Simulation summary

crystal  space group  system  theory  result
Sb2Te3  -  sheet, +1.5% biaxial strain in its plane  GGA-PBEsol  m<sub>e</sub>* 0.09 m0
PtNi<sub>3</sub>GeSi<sub>3</sub>  Pm  +2.4% (010) biaxial strain  GGA-PBEsol  density of states within about 0.2 eV of the Fermi energy 0.348 states/eV per atom; E<sub>strain</sub> 7.373 meV/atom; mean biaxial stress (tension positive) 3.392 GPa